Simulation summary

Calculations on orthorhombic MnRu5 (space group Amm2, #38) with SevenNet-l3i5 (machine-learned potential) yield a volume of 14 Å³/atom.
Calculations on Zr6Ti10PN15 (space group C222) with r2SCAN+rVV10 yield a density of states within about 0.4 eV of the Fermi level of 0.415 states/eV per atom.
With r2SCAN meta-GGA, we obtain for a (11-20)-oriented surface of rhombohedral GdZnPO (space group R-3m, #166) (t_film = 5.8 Å) a surface energy of 1.1 J/m2.
With MS0, we obtain for a Si(As) center in hexagonal Ta4AuC2As (space group P-6m2, #187) (on 1 of 4 sublattice sites) (remark: doubtful: it includes the strain energy of another functional's geometry) a substitution energy of 0.6 eV.
With PET-OMat-S (machine-learned potential), we obtain for Ta11W (space group Cmmm) a formation energy of 0.0 eV/atom.
With HSE06 hybrid DFT, we obtain for a (100)-oriented surface of tetragonal Ni7GaP2 (space group I4/mmm, #139) (t_film = 5.4 Å) (remark: doubtful: it includes the strain energy of another functional's geometry) a surface energy of 1.7 J/m2.
Calculations on a Sn(Ti)[0] center in cubic Ti3SnH (space group Pm-3m, #221) (35-atom cell, chemical potentials of the pure elements) with r2SCAN+SOC (remark: doubtful: it includes the strain energy of another functional's geometry) yield a formation energy of 1.0 eV.
Calculations on tetragonal Ir4Cu (space group I4/m, #87) with HSEsol yield a theoretical band gap of 0.0 eV.